Calculated properties

At the PBEsol level, hcp-Ru STGB (10-12)[1-210] with Co solute (area per solute atom of 0.69 nm²) (remark: only its sign in r2SCAN was checked against measurements) shows a Rice-Wang embrittlement energy per solute atom, signed negative for embrittlers and positive for cohesion enhancers, solute not redistributed after cleavage of 0.35 eV. At the RPBE level, nitrogen at the Σ5 (001) twist grain boundary in face-centered cubic copper (area per solute atom of 0.64 nm²) (remark: only its sign in r2SCAN was checked against measurements) shows a Rice-Wang change in work of separation per solute atom, solute at its most stable site on either fracture surface (negative if embrittling) of -0.94 eV. At the RPBE level, Ta at a Σ = 11 (332)[1-10] symmetric tilt GB in body-centred cubic Mo (area per solute atom of 0.93 nm²) (remark: only its sign in r2SCAN was checked against measurements) shows a Rice-Wang change in work of separation per solute atom, solute at its most stable site on either fracture surface (negative if embrittling) of 0.11 eV.